First-principles data

rev-vdW-DF2 gives the reaction Ru(hfac)2(CO)2* → Ru(hfac)2(CO)* + CO* on Ru(0001) precovered with 3.8 CO per nm² (1.59 nm² cell, hfac: hexafluoroacetylacetonate) a Ru-C distance in the transition state (breaking bond) of 2.48 Å, a magnitude of the transition state's imaginary frequency (rigid slab) of 82 cm-1, a net Bader charge on the adsorbate in the transition state of -1.46 e and a zero-point correction to the forward barrier of 0.00 eV.